In3Ni2 in P-3m1 by r²SCAN => room-temperature resistivity 7.1 μΩ-cm
Al4CuPtY2 in Amm2, lattice parameters set to Sc2PtCuAl4 values by PBEsol => room-temperature resistivity 22.7 μΩ-cm
Zn2IrAl in I-4m2 by PBEsol => room-temperature resistivity 28.2 μΩ-cm
Sc2MgSe in R-3m by PBEsol => room-temperature resistivity 35.6 μΩ-cm
Rh3Nb2Ta in P4/mmm by PBEsol => room-temperature resistivity 15.8 μΩ-cm
PdCu2Mg6 in P-3m1 by r²SCAN => room-temperature resistivity 5.8 μΩ-cm
NaSrBa2 in F-43m, lattice parameters set to Ba2SrCa values by r²SCAN => room-temperature resistivity 132.2 μΩ-cm
Au2ScSb in I4/mmm by r²SCAN => room-temperature resistivity 29.2 μΩ-cm
Y3AlO in Pm-3m by r²SCAN => room-temperature resistivity 31.1 μΩ-cm
SnIn2CuSr in I4mm by PBEsol => room-temperature resistivity 13.7 μΩ-cm
Al3Ru4Ge in Pmmm by PBEsol => room-temperature resistivity 8.1 μΩ-cm
AuNiBa2As2 in P-6m2 by PBEsol => room-temperature resistivity 29.4 μΩ-cm
WV2Ru5 in Fmm2 by r²SCAN => room-temperature resistivity 53.9 μΩ-cm
AlZr2C in P6_3/mmc, lattice parameters set to Ta2AlC values by PBEsol => room-temperature resistivity 42.4 μΩ-cm
V2NbC2 in C2/c by r²SCAN => room-temperature resistivity 26.6 μΩ-cm
WV5C3 in P3m1 by r²SCAN => room-temperature resistivity 25.8 μΩ-cm
MgSr5 in P4/mmm by r²SCAN => room-temperature resistivity 29.2 μΩ-cm
Ga3CoY2 in Cm by r²SCAN => room-temperature resistivity 69.8 μΩ-cm
In2Sc in P6/mmm by PBEsol => room-temperature resistivity 31.8 μΩ-cm
AlWNbTi in P4mm by PBEsol => room-temperature resistivity 41.7 μΩ-cm
TiP-type hafnium monophosphide by PBEsol => room-temperature resistivity 23.5 μΩ-cm
Zn2ZrY in Fm-3m by r²SCAN => room-temperature resistivity 62.5 μΩ-cm
V2IrC in R-3m by PBEsol => room-temperature resistivity 21.6 μΩ-cm
rock-salt zirconium mononitride, (111) in-plane biaxial strain of +3% by r²SCAN => room-temperature resistivity 17.2 μΩ-cm; vs lab value: unstrained ZrN (fcc, Fm-3m): resistivity 21 μΩ cm
V4C2SSe in P-6m2 by PBEsol => room-temperature resistivity 39.0 μΩ-cm
Ta5Sc in Cmmm, lattice parameters set to ScMo5 values by PBEsol => room-temperature resistivity 36.3 μΩ-cm
Ti3B2 in P4/mbm by r²SCAN => room-temperature resistivity 49.4 μΩ-cm
Pt3Au in I4/mmm by r²SCAN => room-temperature resistivity 15.0 μΩ-cm
NbV3 in P4/mmm, lattice parameters set to V3W values by PBEsol => room-temperature resistivity 29.2 μΩ-cm
MgLaCu2Ge2 in P-3m1, on the lattice of MgLaPd2Ge2 by PBEsol => room-temperature resistivity 26.6 μΩ-cm
delta-AuSn in P63/mmc by PBEsol => room-temperature resistivity 10.8 μΩ-cm; vs lab value: resistivity 11.1 μΩ cm (298 K)
LaCuGa2 in R-3m by PBEsol => room-temperature resistivity 28.2 μΩ-cm